First-principles data

At the r2SCAN+rVV10 level, a free-standing rutile (P42/mnm) TiO2(110) slab with 4 cation layers ((2×1) cell, peroxide-type oxygen coverage of 2 added O per 38 Å² on each side) (remark: not checked against measurements; these methods wrongly put other TiO2 phases below rutile) shows an energy relative to bulk rutile (P42/mnm) and isolated O2 at 0 K of 468.6 meV per cation.